- β-Si3N4(0001) with 6.0 NH2 and 6.0 NH per nm², Al atom (bonded to 3 Cl, and to N of the surface) of intact adsorbed AlCl3, coverage 0.67 per nm²: PBEsol ΔSCF on r2SCAN+rVV10 geometries (remark: not checked against measurements) Al 2p3/2 BE shift from Al with 3 bonded Cl neighbors in AlCl3 vapor -3.73 eV
- amorphous Al2O3 with 7.2 F atoms/nm², surface Al atom (bonded to F and 3 O; 1.6 Å below the adsorbate-free surface's top heavy atom) beside intact adsorbed HF, coverage 0.90 per nm²: HSE06 ΔSCF on r2SCAN+rVV10 geometries (remark: its lab check passed, but had no case like this; one small patch, and a learned potential made the glass; the surface is metastable, as it has a lower form; at best metastable, as a reacted form is lower; a bond of the surface opens) aluminum 2p3/2 core-electron binding energy shift (ΔCEBE) from the same level in the substrate -0.13 eV
- bare RuAl(110) surface, surface Al atom (bonded to 6 Ru and 4 Al, and to Br of the adsorbate; 0.1 Å below the adsorbate-free surface's top heavy atom; one of 2 alike) beside reacted SiBr4 (split into BrSi (on Ru), 2 × Br (on Al and Ru) and Br (on Ru)), coverage 1.00 per nm²: RPBE ΔSCF on r2SCAN+rVV10 geometries (remark: its lab check passed, but had no case like this; other products may be lower) aluminum 2p3/2 core-electron binding energy shift (ΔCEBE) from the same level in the substrate 0.68 eV
- bare NiAl(110) surface, surface Al atom (bonded to 6 Ni and 4 Al, and to F of the adsorbate; 0.1 Å above the adsorbate-free surface's top heavy atom; Al-Ni 2.46 to 2.65 Å, Al-Al 2.75 to 2.99 Å, Al-adsorbate F 1.87 Å; one of 2 alike) beside reacted SF6 (split into F3S (on Ni) and 3 × F (on Al)), coverage 1.08 per nm²: r2SCAN ΔSCF on r2SCAN+rVV10 geometries (remark: its lab check passed, but had no case like this; other products may be lower) aluminum 2p3/2 core-electron binding energy shift (ΔCEBE) from the same level in the substrate 0.48 eV, ΔBE_initial(Al 2p3/2) vs. substrate peak 0.61 eV, relaxation contribution to the Al 2p3/2 chemical shift with respect to the substrate peak -0.13 eV
- AlN(0001) surface with 3/4 of the topmost Al atoms terminated by NH2 and the remaining 1/4 by NH3, Al atom (bonded to O and 2 C, and to N of the surface) of intact adsorbed AlMe2(OiPr), coverage 1.00 per nm²: HSE06 ΔSCF on r2SCAN+rVV10 geometries (remark: not checked against measurements; the slab has an unscreened polarization field) E_B(Al 2p3/2) − E_B(Al 2p3/2 of gaseous AlMe2(OiPr), site bonded to O and 2 C) -2.78 eV